DFT results

[transition-state theory on optB88-vdW//r2SCAN+rVV10] amorphous HfO2 surface with an OH density of 6.7 nm⁻², SiH3Cl adsorbed, 1.19 nm² cell, gas at 10 Pa (remark: not checked against measurements; one patch of a glass that a learned potential made): log10 of the fractional coverage of physisorbed or chemisorbed intact molecules in equilibrium with the gas at 250 °C, not counting reactions = -8.1
[r2SCAN+rVV10] bare (100) face of TiN, reaction [C4H3S]* + Mo(CO)6 → [C4H3S]Mo(CO)5* + CO at a full inhibitor layer of thiophene (bound by thiophene → C4H3S* + ½ H2; 3.9 per nm²), 1.78 nm² cell: Mo–S distance between the reacting atoms in the transition state = 3.07 angstrom, Mo–C distance between the reacting atoms in the transition state = 3.16 angstrom
[optB88-vdW//r2SCAN+rVV10] bare W(110), reaction C5H7N2* + H2 → IMe + H* at a full inhibitor layer of 1,3-dimethylimidazol-2-ylidene (bound by IMe → C5H7N2* + ½ H2; 3.4 per nm²), 1.48 nm² cell (remark: r2SCAN+rVV10 missed its lab check on layers' densities and losses): energy of the adsorbed products relative to the separated reactants = -0.30 eV, ΔE_rxn (separated reactants → separated products) = 1.54 eV, ΔE_des (gaseous product) = 1.85 eV
[r2SCAN+rVV10] methylated amorphous SiO2 with 2.8 Si-CH3/nm² and 1.4 OH/nm² (model of SiOCH), H2 adsorbed on a full inhibitor layer of (dimethylamino)dimethyl(octyl)silane (bound by SiMe2(nOct)(NMe2) + H* → SiC10H23* + C2H7N; 0.7 per nm²), 1.45 nm² cell (remark: this method missed its lab check on layers' densities and losses; one patch of a glass that a learned potential made; the slab may have a lower form): molecular adsorption energy, E(surface + molecule) − E(surface) − E(molecule) = -0.08 eV